Calculated properties

Task: estimate the HISS result for a (101̄0)-oriented slab of PdCa₃Ba (around 14 Å in thickness, indices relative to the ordered structure's axes).
Answer: WF 2.54 eV

Q: What does PBEsol give for the Sn₂PdMg₂(0 0 1) surface (I4₁/amd, #141) (d_slab = 14.7 Å)?
A: The WF is 4.00 eV.